DFT results

(111)-oriented CoSi2 with a bare surface ending in the atomic planes Si, Co, Si, surface Si atom (bonded to 3 Co and 3 Si, and to Cl of the adsorbate; level with the adsorbate-free surface's top heavy atom) beside intact adsorbed AlMe2Cl, areal coverage of 0.91 per square nanometer by r²SCAN+rVV10 (remark: at best metastable, as a reacted form is lower) -> shortest bond length Si-Co 2.25 Å, longest bond length Si-Co 2.29 Å, shortest bond length Si-Si 2.58 Å, longest bond length Si-Si 2.59 Å, bond length Si-Cl (to the adsorbate) 2.21 Å